Simulation summary

1. ZnAlBS$_4$ [I$\bar{4}$, tetragonal]: DFT (r2SCAN) lattice thermal conductivity along the a axis at 300 K from the Boltzmann transport equation with r2SCAN 13.29 W/mK, lattice thermal conductivity along the b axis at 300 K (BTE, r2SCAN) 13.29 W/mK, c-axis lattice thermal conductivity at 300 K from the Boltzmann transport equation with r2SCAN 16.36 W/mK, MFP below which phonons contribute 50% of κ$_{lat}$ at 300 K (r²SCAN, BTE) 200.3 nm, average LTC at 300 K excluding isotope scattering, from r2SCAN Boltzmann transport calculations 14.67 W/mK, four-phonon scattering fraction for heat-carrying modes at 300 K from the Boltzmann transport equation with r2SCAN 5.1 %